First-principles data

compound	symmetry	system	functional	remark	result
clean Si(001)-(2×1) surface	-	band of the bend of H bonded to Si and Sn (the lower in wavenumber of 2 such; one mode per cell) at the reacting site after the step SnH4(g) → SnH3* + H* (at neighbouring atoms of two dimers in one row (bare Si and bare Ge)), 2.4 nm² supercell	rev-vdW-DF2	the product may have lower forms; less sure, as it couples to atoms that were held	wave number (harmonic) 524 cm-1
H⁺ release from aqueous [Mg(C2H3O2)(H2O)5]⁺ to form dissolved [Mg(C2H3O2)(OH)(H2O)4]	-	ligand, in any protonation state: acetate	ωB97M-V/SMD//B3LYP-D4 with 12 explicit outer waters	this method missed its lab check; the method's mean absolute error on like measurements is 1.6 log units	−log₁₀ Ka (T = 25 °C) 10.5; standard free energy of reaction (ΔG°_r, 25 °C) 59.9 kJ/mol
gaseous CrO2H(NMe2)⁻	-	doublet, anion of: (dimethylamido)hydridodioxochromium	ωB97X-D3(BJ)	-	largest N–Cr–O bond angle 111 degrees; O–Cr–O angle 122 degrees
Si2H6(ads) → SiH3SiH2(ads) + H(ads) on Si-terminated NbSi2(10-12), N(CH3)2-precovered at 3.9 nm⁻²	-	1.53 nm² surface supercell	RPBE//rev-vdW-DF2	the layer rearranges into a higher form than its reference, and a lower one may exist; an adsorbed state may be short-lived; the reactant is unbound in this method, so this means little	activation energy (Ea) relative to the adsorbed reactant state 0.02 eV
m-HfO2	-	N atom occupying an O lattice site paired with a Ti atom occupying a Hf lattice site, charge +2, spin 1/2, on the O site with 3 Hf at a mean 2.08 Å, about C1 symmetry, nucleus: O with 1 Ti at 1.93 Å and 2 Hf at 2.13 to 2.20 Å, 2.46 Å from the atom with the most spin	DD-PBE0 on HSE06 geometries	-	isotropic ¹⁷O hyperfine constant A_iso -11.8 MHz; anisotropic part b of the ¹⁷O hyperfine interaction (A∥ = a_iso + 2b) -9.51 MHz; eQV_zz/h at the ¹⁷O nucleus -1.88 MHz; local spin population from Voronoi analysis 0.058 electrons
wurtzite ZnO co-doped with Li (8.33% of cation sites) and Y (8.33% of cation sites)	-	fully relaxed Zn40Li4Y4O48 supercell, one special quasi-random structure	DFT-LDA	not checked against measurements	thickness-mode electromechanical coupling coefficient kt² 12.4 %
bare rutile TiO2(110)	-	ordered monolayer of the sulfonic acid C8H18O3S (R-SO3H → RSO3* + H*, R = octyl, H* on a surface anion)	r2SCAN+rVV10 on rev-vdW-DF2 geometries	not checked against measurements; sensitive to the slab's thickness; a small difference, which magnifies errors	reaction energy per additional molecule as coverage goes from 2.61 to 3.49 nm⁻² (negative if favourable) -1.8 eV
hydroxylated rutile SnO2(110), with 4.7 terminal OH and 4.7 bridging OH per nm²	-	reaction O-SnCl3* + H2O → O-SnCl2(OH)* + HCl (co-reactant's ligand exchange; following O-H* + SnCl4 → O-SnCl3* + HCl; the grafted Sn is bonded to one O and one OH of the surface), 1.29 nm² cell	HSE06-D3(BJ)//r2SCAN+rVV10	r2SCAN+rVV10 missed its lab check on barriers; sensitive to the slab's thickness	transition-state energy relative to the adsorbed state 1.07 eV; apparent activation energy (TS relative to the separated reactants) 0.45 eV; Ea,rev (from adsorbed products) 0.22 eV; maximum uphill energy along the full pathway through desorption, from any state to any later one 1.23 eV
single W adatom on the Ru_0.75Pt_0.25 top layer of Ru(0001)	-	-	RPBE	the same calculation in r2SCAN+rVV10 missed its lab check on metal adatoms; the added element's arrangement is assumed	E_ads (vs. isolated atom, negative = bound) -6.204 eV
HfZrO4	Pc	C on O's site next to F on O's site, polar orthorhombic phase, Hf and Zr in alternate (001) planes, charge 0, spin 1/2, on the O site with 1 Hf and 2 Zr at a mean 2.11 Å and the O site with 2 Hf and 2 Zr at a mean 2.19 Å, about C1 symmetry, nucleus: O with 2 Hf at 2.12 to 2.23 Å and 2 Zr at 2.15 to 2.27 Å, 2.55 Å from the atom with the most spin	HSE06 hybrid DFT	this charge is never the stable one	p-orbital spin population in the atom's PAW sphere 0.039 electrons
Ca,Nb-codoped polar orthorhombic HfO2 (Pca2₁) with 3.12% Ca and 6.25% Nb on the cation sites	-	zero stress, one Hf29Nb2CaO64 SQS supercell, coherent switching path through the t-phase	r2SCAN+rVV10	not checked against measurements	energy barrier to polarisation reversal, ΔEb 70.9 meV per formula unit; energy of the switched state referenced to the as-built state, dopants staying on the same sites -3.9 meV per formula unit; spontaneous polarization Ps (half the switched charge along c) 54.3 μC cm⁻²
zinc-blende ZnS	F-43m	Si on S's site	DD-RSH-CAM	-	dNN(Si–Zn) at q = 0 2.35 angstrom; silicon displacement from the lattice site in the 0 charge state 0.07 angstrom; dNN(Si–Zn) at q = -1 2.30 angstrom; silicon displacement from the lattice site in the -1 charge state 0.11 angstrom; dNN(Si–Zn) at q = -2 2.27 angstrom; silicon displacement from the lattice site in the -2 charge state 0.05 angstrom
clean palladium (111) surface	-	ordered monolayer of the amine C18H39N (R-NH2 → RNH2*, R = octadecyl), grafting density 5.09 molecules/nm², 1 per simulation cell	BEEF-vdW on rev-vdW-DF2 geometries	not checked against measurements; r2SCAN+rVV10's magnetism here may be an artefact	grafting energy per molecule from the vapour onto the ungrafted surface (favourable when negative) -1.26 eV; WF of the uncoated surface 5.48 eV
the reaction 2 Ni(CH2CHCH2)Cp(g) + 2 SiH3Cl(g) → Ni2Si(s) + 2 CpH(g) + 2 CH3CHCH2(g) + SiCl2(g) + H2(g)	-	-	ωB97M(2) with measured sublimation enthalpies and rev-vdW-DF2's formation energy of the solid	the same calculation in ωB97M-V missed its lab check	enthalpy change of the reaction at 298 K 0.50 eV
crystalline germanium (Fd-3m) with 6.8×10²⁰ cm⁻³ of titanium impurities occupying 1.56% of the lattice sites	-	periodic dopants in the neutral charge state, lattice vectors of the r2SCAN-relaxed undoped host	r2SCAN meta-GGA	-	mean linear strain ε_lin if the fixed-cell constraint were released 0.166 %; dopant lattice expansion coefficient β = (Δa/a)/N 2.43 Å³
Sb in place of one Ti atom 1.0 Å below the Si-terminated C49-TiSi2(021) surface	-	axes a < c < b, Sb relaxes off the site	RPBE on rescaled rev-vdW-DF2 geometries	the same calculation in rev-vdW-DF2 missed its lab check on pure metals; the real surface would probably be partly covered by its own adatoms; metastable, as the impurity lies lower away from the site; reference state: metastable, as a structure with a displaced host atom lies over 1 eV lower	E_seg (vs. equivalent site 4.5 Å deep, negative when this site is preferred) -3.20 eV
elementary step HI* + O* → OH* + I* on Mo5Si3(110) with Si termination	-	-	rev-vdW-DF2	not checked against measurements	energy of reaction with all species adsorbed separately -1.28 eV
F⁻ attack on the Si-Si bond of SiH2-SiH2 in the ring SiH2(SiH2)5 in aqueous solution (amorphous-silicon cluster model)	-	associative attack at 1 molar etchant, with 3 more water molecules included explicitly	PBE0-D3(BJ)/SMD//B3LYP-D4	this method missed its lab check	Gibbs free energy barrier at 25 °C (largest rise from the reactants or any preceding minimum) 101.2 kJ/mol; log10 of the pseudo-first-order Eyring rate constant per bond in s⁻¹ at 25 °C and 1 mol/L etchant -4.9
W	Im-3m	Ge substituting for W at a ⟨100⟩ edge dislocation, ⟨100⟩(011) slip system, dislocation line along ⟨011⟩, one defect every 8.9 Å along the dislocation	DFT (PBEsol)	the same calculation in r2SCAN missed its lab check	binding energy to the dislocation (positive = attractive) 2.06 eV
C	Fd-3m	substitutional Ag dopant, charge +2, spin 1/2, about C3v symmetry, nucleus: C with 4 C at 1.52 to 1.54 Å, 3.64 Å from the atom with the most spin, mean of 3 alike	DD-PBE0 on HSE06 geometries	-	carbon-13 contact hyperfine coupling 8.63 MHz; b(¹³C) (where A∥ = a + 2b) 1.73 MHz; local spin population from Voronoi analysis 0.011 electrons
acetylacetone (enol) adsorbed on fluorinated hexagonal La2O3(0001), with 15.0 F per nm²	-	molecularly adsorbed at 0.83 per nm²	RPBE-D3//r2SCAN+rVV10	not checked against measurements; one of several forms of this termination; the surface is metastable, as it has a lower form	E_slab+ads − E_slab − E_ads,free -0.91 eV
CH3C(C)(CH2)NH2* → CH3C(CH2)NH2* + C* on Pt(111)	-	-	rev-vdW-DF2	this method missed its lab check	activation energy (Ea) relative to the adsorbed reactant state 0.63 eV
fluorinated (0001)-oriented alpha-phase Al2O3, fluorine areal density 10.2×10¹⁴ cm⁻²	-	ligand transfer F* + GaCl3 → Cl* + GaFCl2, which hands Cl to a top Al atom (originally bonded to 2 O and 2 F), surface unit cell of 1.37 nm²	rev-vdW-DF2//r2SCAN+rVV10	not checked against measurements; the starting site has a lower form	energy of adsorption before the reaction step (negative if bound) -0.90 eV; reaction energy from the separated reactants to the separated products 0.55 eV; reaction energy before product desorption, relative to the separated reactants -0.56 eV; desorption energy of the volatile product 1.11 eV
antipolar o-ZrO2 (Pbca) with 6.25% Er cation substitution compensated by 1.56% vacancies on the O sublattice	-	lattice-matched to the polar phase's (001) plane under -2% biaxial strain, own minimum-energy orientation, cation disorder from a single Zr30Er2O63 SQS	HSE06 on r2SCAN+rVV10 geometries	not checked against measurements; 4f levels left out	highest occupied electronic level measured from that of the polar Pca2_1 film, with energies lined up at the anions -0.16 eV; ΔEC relative to the polar Pca21 film (aligned at the anions) -0.06 eV